Calculated properties

[LAK on r2SCAN geometries] low-density a-InGaZnO4 (ρ = 5.53 g/cm³), Zn atom (bonded to 3 O; to 4 O without the defect; 3.14 Å from the defect) at an O vacancy (charge +2; the missing O was bonded to 2 In and 1 Ga; nearest metals In at 2.4 Å, In at 2.5 Å, Ga at 2.9 Å, Ga at 3.0 Å and Zn at 3.1 Å) (remark: such values missed their lab check; a learned potential made the glass): ⁶⁷Zn quadrupole coupling C_Q (eQV_zz/h) = 52.2 MHz